Calculated properties

Crystal & Symmetry & Case & Method & Remark & Result \\
\hline
BaScB$_2$O$_6$ & No. 148 & uniaxially strained by -1% along [1-100] & r2SCAN & - & unit-cell edge length a 5.161 angstrom; lattice constant c 16.90 angstrom; density ρ 3.806 g/cc; average nearest-neighbor distance 1.588 angstrom; shortest bond length from Ba to its first coordination sphere 2.910 angstrom; longest Ba bond length in the first coordination shell 3.387 angstrom \\
chromium nickel antimonide (CrNi$_6$Sb) & No. 123 & uniaxially strained by -1.6% along [110] & PBEsol & - & unit-cell edge length a 3.574 angstrom; lattice constant c 7.203 angstrom; density ρ 9.494 g/cc; average nearest-neighbor distance 2.470 angstrom; shortest bond length from Sb to its first coordination sphere 2.505 angstrom; longest Sb bond length in the first coordination shell 2.617 angstrom \\
TlGeTe$_3$ & No. 11 & - & r2SCAN & doubtful: the cell's symmetry or starting geometry may have kept it from a lower structure & unit-cell edge length a 5.676 angstrom; b 4.330 angstrom; lattice constant c 12.98 angstrom; density ρ 6.889 g/cc; average nearest-neighbor distance 2.852 angstrom; angle β between the conventional lattice vectors a and c 94.11 ° \\
barium chromium gallium oxide (BaCr$_2$GaO$_8$) & No. 147 & ferromagnetic configuration & r2SCAN & - & unit-cell edge length a 5.155 angstrom; lattice constant c 7.349 angstrom; density ρ 4.311 g/cc; average nearest-neighbor distance 1.802 angstrom \\
C$_{16}$H$_{28}$CuN$_2$O$_2$ & No. 15 & -0.75% (100) biaxial strain & HSE06+D3 & - & unit-cell edge length a 11.01 angstrom; b 9.684 angstrom; lattice constant c 15.91 angstrom; density ρ 1.355 g/cc; average nearest-neighbor distance 1.140 angstrom; shortest bond length from C to its first coordination sphere 1.080 angstrom \\
In5AlN4P2 & P3m1 & +2% uniaxial strain along [11-20] & r2SCAN & - & unit-cell edge length a 3.655 angstrom; lattice constant c 18.21 angstrom; density ρ 5.590 g/cc; average nearest-neighbor distance 2.164 angstrom; shortest bond length from N to its first coordination sphere 1.853 angstrom; longest N bond length in the first coordination shell 2.228 angstrom \\
MnRu5Al4 & P4/mmm & - & PBEsol & - & unit-cell edge length a 2.965 angstrom; lattice constant c 14.87 angstrom; density ρ 8.488 g/cc; average nearest-neighbor distance 2.554 angstrom \\
ordered NbSe$_{0.5}$S$_{0.5}$ & No. 8 & - & r2SCAN & - & unit-cell edge length a 6.726 angstrom; b 6.807 angstrom; lattice constant c 12.20 angstrom; density ρ 7.346 g/cc; average nearest-neighbor distance 2.544 angstrom; angle β between the conventional lattice vectors a and c 106.0 ° \\